Calculated properties

- MgHg5SeTe5 (space group P1), neutral Hg vacancy (site 1 of 5), 36-atom cell: r2SCAN+D3(BJ)-ATM calculated occupied-unoccupied gap 0.000 eV
- BaAuSb (space group P6_3/mmc, No. 194), Cs replacing Ba, 1 in every 8 substituted: WC calculated occupied-unoccupied gap 0.000 eV
- BaCaSn2O6 (space group Pmn2_1, No. 31), N replacing O (site 1 of 4), 1 in every 24 substituted: RS-DDH calculated occupied-unoccupied gap 3.182 eV, net spin magnetization integrated over the cell 1 Bohr magnetons, highest spin moment of any atom 0.745 Bohr magnetons
- 2H-tungsten ditelluride, Ru replacing W, with 25% ruthenium: HSE06 calculated occupied-unoccupied gap 0.000 eV
- InGa5As3Sb3 (space group Pmm2), neutral Sb vacancy (site 1 of 3), 24-atom cell: HSE06 calculated occupied-unoccupied gap 0.000 eV
- PbSnSe2 (space group P2/m, No. 10), S replacing Se (site 4 of 4), 1 in every 16 substituted: r2SCAN calculated occupied-unoccupied gap 0.000 eV
- VTaO4 (space group P2/c, No. 13), neutral vanadium-on-Ta antisite, 24-atom host supercell: HSE06 calculated occupied-unoccupied gap 1.272 eV, net spin magnetization integrated over the cell 8 Bohr magnetons, highest spin moment of any atom 1.648 Bohr magnetons
- Bi2Si3O9 (space group P63/m), Er substituting for Bi, 1 in 4: HSE06 calculated occupied-unoccupied gap 5.018 eV, net spin magnetization integrated over the cell 3 Bohr magnetons, highest spin moment of any atom 2.959 Bohr magnetons
- Sn2As2Te5 (space group P-3m1, No. 164): vdW-DF3-opt1 calculated occupied-unoccupied gap 0.188 eV
- Ga7P2As3Sb2 (space group P1, No. 1), Be replacing Ga (site 7 of 7), 1 in every 14 substituted: PBEsol calculated occupied-unoccupied gap 0.000 eV
- In5GaN6 (space group Cm, No. 8), O replacing N (site 6 of 6), with 5.56% oxygen: r2SCAN calculated occupied-unoccupied gap 0.000 eV
- Cu2HgSnS2Se2 (space group C2), Cl substituting for S, 1 in 8: r2SCAN calculated occupied-unoccupied gap 0.000 eV
- Mo2SSe2Te (space group P3m1, No. 156), neutral missing Mo atom (next to 3 S and 3 Se), 24-atom host supercell: LDA calculated occupied-unoccupied gap 0.000 eV
- InAl5As6 (space group P-4m2, No. 115), C replacing As (site 2 of 3), 1 in every 12 substituted: BLYP calculated occupied-unoccupied gap 0.000 eV
- BC8 silicon, substitutional Pd impurity, 1 in every 64 substituted: BEEF-vdW calculated occupied-unoccupied gap 0.000 eV
- InSiTe3 (space group P-31m, No. 162), Mo replacing Te, 1 in every 18 substituted: PBEsol+SOC (remark: doubtful: the moment doesn't fit the electron count, so bands are partly filled on this k-mesh) calculated occupied-unoccupied gap 0.000 eV
- C3N (space group Cmmm), neutral C-on-N antisite, 32-atom cell: HSE06+D3(BJ) calculated occupied-unoccupied gap 0.000 eV
- Cd7HgSe7Te (space group P3m1, No. 156), neutral H in an interstitial position, 48-atom host supercell: SG4 calculated occupied-unoccupied gap 0.000 eV
- CuInS2 (copper indium sulfide) (space group R3m, No. 160): HSE12s calculated occupied-unoccupied gap 0.127 eV
- RbK3Cu2As2 (space group Pm, No. 6), neutral missing As atom (8-fold site), 32-atom host supercell: r2SCAN+D4 calculated occupied-unoccupied gap 0.169 eV
- NaAgTl2F6 (space group R3, No. 146), Si replacing Tl (6-fold site), 1 in every 6 substituted: r2SCAN50 calculated occupied-unoccupied gap 3.805 eV, net spin magnetization integrated over the cell 1 Bohr magnetons, highest spin moment of any atom 0.509 Bohr magnetons
- Ba2CaUO6 (space group P21/c), neutral U vacancy, 40-atom cell: HSE06 calculated occupied-unoccupied gap 2.318 eV, net spin magnetization integrated over the cell 6 Bohr magnetons, highest spin moment of any atom 0.967 Bohr magnetons
- In4GaN5 (space group Imm2, No. 44): PBEsol calculated occupied-unoccupied gap 0.000 eV
- Mg2ZrTiN4 (space group P2/m, No. 10), Si replacing N (next to 3 Mg, 1 Ti and 2 Zr), 1 in every 16 substituted: BEEF-vdW calculated occupied-unoccupied gap 0.000 eV